Crystal	Symmetry	Method	Result
Ca2Rh5GaGe2	P4/mbm, No. 127	DFT-r2SCAN	ε_2^inter(0.5 eV) 45; ε_2^inter(0.75 eV) 31; ε_2^inter(1 eV) 36; ε_2^inter(1.25 eV) 26; ε_2^inter(1.5 eV) 19; ε_2^inter(2 eV) 22
SrRhN	P42/mmc, No. 131	DFT-r2SCAN	ε_2^inter(3 eV) 9.0; ε_2^inter(5 eV) 3.2
Ca3Au8Bi	R3m	DFT-r2SCAN	ε_2^inter(3 eV) 9.5; ε_2^inter(5 eV) 5.5
ZrTi2Ga	P2/m, No. 10	DFT-r2SCAN	ε_2^inter(3 eV) 19; ε_2^inter(5 eV) 8.1
Y3Rh2Ge7	Cmmm, No. 65	DFT-r2SCAN	ε_2^inter(0.5 eV) 59; ε_2^inter(0.75 eV) 42; ε_2^inter(1 eV) 34; ε_2^inter(1.25 eV) 25; ε_2^inter(1.5 eV) 25; ε_2^inter(2 eV) 23
ScPdZnGa	F-43m, No. 216	DFT-r2SCAN	ε_2^inter(0.5 eV) 39; ε_2^inter(0.75 eV) 21; ε_2^inter(1 eV) 15; ε_2^inter(1.25 eV) 13; ε_2^inter(1.5 eV) 15; ε_2^inter(2 eV) 19
FeSb2	I4/mcm, No. 140	DFT-r2SCAN	ε_2^inter(0.5 eV) 72; ε_2^inter(0.75 eV) 71; ε_2^inter(1 eV) 49; ε_2^inter(1.25 eV) 38; ε_2^inter(1.5 eV) 33; ε_2^inter(2 eV) 34
Sr2Zn3Ga4Al	P-4m2	DFT-r2SCAN	ε_2^inter(0.5 eV) 49; ε_2^inter(0.75 eV) 26; ε_2^inter(1 eV) 14; ε_2^inter(1.25 eV) 13; ε_2^inter(1.5 eV) 17; ε_2^inter(2 eV) 22
Y3Mg3RhPtCu	P-6, No. 174	DFT-r2SCAN	ε_2^inter(3 eV) 11; ε_2^inter(5 eV) 4.6
Sc2HfGa6	P6/mmm, No. 191	DFT-r2SCAN	ε_2^inter(0.5 eV) 34; ε_2^inter(0.75 eV) 32; ε_2^inter(1 eV) 31; ε_2^inter(1.25 eV) 28; ε_2^inter(1.5 eV) 26; ε_2^inter(2 eV) 20
CaMg5Sn6	Immm	DFT-r2SCAN	ε_2^inter(3 eV) 14; ε_2^inter(5 eV) 3.3
Nb2MoRu	P4/mmm, No. 123	DFT-r2SCAN	ε_2^inter(0.5 eV) 73; ε_2^inter(0.75 eV) 55; ε_2^inter(1 eV) 42; ε_2^inter(1.25 eV) 42; ε_2^inter(1.5 eV) 63; ε_2^inter(2 eV) 37
Ca2NiPtP2	Pmc21, No. 26	DFT-r2SCAN	ε_2^inter(0.5 eV) 1.7; ε_2^inter(0.75 eV) 1.3; ε_2^inter(1 eV) 11; ε_2^inter(1.25 eV) 20; ε_2^inter(1.5 eV) 20; ε_2^inter(2 eV) 18
Ag2AuSiTe4	I-42m, No. 121	r2SCAN+rVV10	ε_2^inter(0.5 eV) 16; ε_2^inter(0.75 eV) 13; ε_2^inter(1 eV) 5.2; ε_2^inter(1.25 eV) 3.1; ε_2^inter(1.5 eV) 2.0; ε_2^inter(2 eV) 6.2
LaMg5Pt2	Immm, No. 71	DFT-r2SCAN	ε_2^inter(3 eV) 6.6; ε_2^inter(5 eV) 3.8
SmPdIn	P-62m, No. 189	DFT-r2SCAN	ε_2^inter(0.5 eV) 42; ε_2^inter(0.75 eV) 29; ε_2^inter(1 eV) 27; ε_2^inter(1.25 eV) 26; ε_2^inter(1.5 eV) 18; ε_2^inter(2 eV) 17
PtGaAl	F-43m, No. 216	DFT-r2SCAN	ε_2^inter(3 eV) 3.1; ε_2^inter(5 eV) 5.2
TiMo2Cr	F-43m, No. 216	DFT-r2SCAN	ε_2^inter(0.5 eV) 87; ε_2^inter(0.75 eV) 57; ε_2^inter(1 eV) 47; ε_2^inter(1.25 eV) 37; ε_2^inter(1.5 eV) 33; ε_2^inter(2 eV) 31
La2Pt4AlGe3	P-4m2, No. 115	DFT-r2SCAN	ε_2^inter(3 eV) 8.6; ε_2^inter(5 eV) 8.5
NiPt2Zn8	Immm, No. 71	DFT-r2SCAN	ε_2^inter(3 eV) 12; ε_2^inter(5 eV) 7.3
La2ScSnO	P4/mmm, No. 123	DFT-r2SCAN	ε_2^inter(0.5 eV) 60; ε_2^inter(0.75 eV) 47; ε_2^inter(1 eV) 39; ε_2^inter(1.25 eV) 21; ε_2^inter(1.5 eV) 13; ε_2^inter(2 eV) 14
Ca2Pt4Al3	Cmce, No. 64	DFT-r2SCAN	ε_2^inter(0.5 eV) 90; ε_2^inter(0.75 eV) 71; ε_2^inter(1 eV) 49; ε_2^inter(1.25 eV) 30; ε_2^inter(1.5 eV) 22; ε_2^inter(2 eV) 13
MoAgZn2	P4/mmm, No. 123	DFT-r2SCAN	ε_2^inter(0.5 eV) 15; ε_2^inter(0.75 eV) 23; ε_2^inter(1 eV) 24; ε_2^inter(1.25 eV) 32; ε_2^inter(1.5 eV) 30; ε_2^inter(2 eV) 21
NiCu6Zn5	Immm, No. 71	DFT-r2SCAN	ε_2^inter(3 eV) 9.6; ε_2^inter(5 eV) 6.0
Ca6InO8	Fm-3m	DFT-r2SCAN	ε_2^inter(0.5 eV) 2.1; ε_2^inter(0.75 eV) 1.4; ε_2^inter(1 eV) 1.7; ε_2^inter(1.25 eV) 0.34; ε_2^inter(1.5 eV) 0.31; ε_2^inter(2 eV) 0.45
Mg2Pt3Sb	R-3m, No. 166	DFT-r2SCAN	ε_2^inter(0.5 eV) 40; ε_2^inter(0.75 eV) 40; ε_2^inter(1 eV) 31; ε_2^inter(1.25 eV) 26; ε_2^inter(1.5 eV) 22; ε_2^inter(2 eV) 20
NbPt6Cu5	Cmmm	DFT-r2SCAN	ε_2^inter(3 eV) 18; ε_2^inter(5 eV) 6.5
HfZr2TiN	P4/mmm, No. 123	DFT-r2SCAN	ε_2^inter(3 eV) 14; ε_2^inter(5 eV) 8.9
CaInSb	Cmcm	r2SCAN+rVV10	ε_2^inter(3 eV) 21; ε_2^inter(5 eV) 6.7
Cu2ZrTeSeS	C2/m, No. 12	DFT-r2SCAN	ε_2^inter(0.5 eV) 0.45; ε_2^inter(0.75 eV) 0.93; ε_2^inter(1 eV) 1.9; ε_2^inter(1.25 eV) 2.6; ε_2^inter(1.5 eV) 6.0; ε_2^inter(2 eV) 13
SrZrCu4Al2	P-6m2, No. 187	DFT-r2SCAN	ε_2^inter(0.5 eV) 19; ε_2^inter(0.75 eV) 32; ε_2^inter(1 eV) 33; ε_2^inter(1.25 eV) 23; ε_2^inter(1.5 eV) 18; ε_2^inter(2 eV) 17
Sr2AuZnSn2	P-6m2, No. 187	DFT-r2SCAN	ε_2^inter(3 eV) 5.6; ε_2^inter(5 eV) 5.6